formula & space group & system & theory & remark & thermoelectric power at 300 K and a carrier density of 1e+18 cm⁻³ [uV/K] & thermoelectric power at 300 K and a carrier density of 1e+19 cm⁻³ [uV/K] & thermoelectric power at 300 K and a carrier density of 1e+20 cm⁻³ [uV/K] & thermoelectric power at 300 K and a carrier density of 1e+21 cm⁻³ [uV/K] \\
\hline
C6H6CdINO3 & P-1 & holes & r2SCAN with spin–orbit coupling & The holes are so heavy that they may hop rather than move in bands, which the calculation assumes & 723 & 525 & 325 & 111 \\
monoclinic BaAgScS3 & P21/m & hole carriers & r2SCAN with spin–orbit coupling & The undoped crystal's own electrons and holes change the coefficient by 10 μV/K or more up to 10¹⁸ per cm³ at 900 K, and the second set's often at heavier doping and lower temperature too. Those values hang on the gap, and on giving electrons and holes the same relaxation time. r2SCAN usually makes a gap too narrow. HSE06 gives these bands a gap of 1.66 eV & 514 & 319 & 146 & 29 \\
rhombohedral AgCSO3F3 & R-3 & conduction-band electrons & r2SCAN with spin–orbit coupling & - & -545 & -347 & -152 & -24 \\
tetragonal WSi2 & I4/mmm & holes & HSE06 with spin–orbit coupling & - & 0 & 0 & 0 & 1 \\